According to HSE06 on r²SCAN geometries, a Zn atom (bonded to 4 O at 1.89 to 2.09 Å) in amorphous InGaZnO4 (cooled at 270 K/ps) (defect-free, quenched sample 1) (remark: such values missed their lab check; a learned potential made the glass) has a ⁶⁷Zn quadrupolar coupling constant C_Q of -27.6 MHz.